compound, space group, case, theory, work function [eV]
BaPd5, P6/mmm, (21-30) surface, DFT-r2SCAN, 3.60
W11Al4(001) surface, "P42/mnm, No. 136", -, DFT-r2SCAN, 4.22
YHgCd2(001) surface, "Cmcm, No. 63", -, DFT-r2SCAN, 3.83
ErWC2(001) surface, "Pnma, No. 62", -, DFT-r2SCAN, 4.57
SrCu4Sn2(100) surface, "I4/mcm, No. 140", -, DFT-r2SCAN, 2.97
Li8Cd(301) surface, "I4/mmm, No. 139", -, DFT-r2SCAN, 3.37
Ni5Cu7(010) surface, "Cmmm, No. 65", -, DFT-r2SCAN, 4.51
Mn2Pt5Ga(111) surface, "Cmmm, No. 65", -, DFT-r2SCAN, 4.76
ZrNi2Rh(041) surface, "Cmcm, No. 63", -, DFT-r2SCAN, 4.43
Mn5Co6Si, Immm, (101) surface, DFT-r2SCAN, 4.26
NbSi(101) surface, "Cmcm, No. 63", -, r²SCAN+rVV10, 4.43
Zr2Fe3Ni4(001) surface, "C2/m, No. 12", -, DFT-r2SCAN, 4.56
La6Sn3O2, Cmmm, (110) surface, DFT-r2SCAN, 3.49
MnAl5(10-14) surface, "R-3c, No. 167", -, DFT-r2SCAN, 4.19
Co3Si(0001) surface, "P63/mmc, No. 194", NSP calculation, DFT-r2SCAN, 4.95
NiAs-type PtSb(21-30) surface, "P63/mmc, No. 194", -, DFT-r2SCAN, 4.71